Simulation summary

ZrCuGe [Pnma] was studied in PBEsol, where its E_f equals -0.66 eV/atom.
Mg₂Cd₂PdPtCu₆ [R3m] was studied in r2SCAN, where its E_f equals -0.24 eV/atom.
V3CoNi2Si3 [P3m1] was studied in r2SCAN, where its E_f equals -0.08 eV/atom.
Experiment gives NiBi (P63/mmc) a formation enthalpy of -1.85 kcal/mol, or -0.0401 eV/atom (298 K). Within r²SCAN+rVV10, NiBi [Cmcm] is found to have an E_f of 0.11 eV/atom.